Task: estimate the r²SCAN result for Ti₂MoGe₂ (P4/mbm).
Answer: N(E) within ~0.2 eV of EF 0.359 states/eV per atom

Q: What does r2SCAN+SOC give for V6O (P-31m) (on the lattice of Fe6O)?
A: The N(E) within ~0.2 eV of EF is 1.275 states/eV per atom.